Simulation summary

1. monoclinic hafnia, Si-Sn pair (Si_Hf–Sn_Hf), charge -1, spin 1/2, about C1 symmetry, nucleus: O with 2 Hf at 2.04 to 2.06 Å and 1 Sn at 2.16 Å, 2.16 Å from the atom with the most spin: HSE06 (remark: this charge is never the stable one) net p-electron spin within the atom's projector augmented-wave sphere 0.039 electrons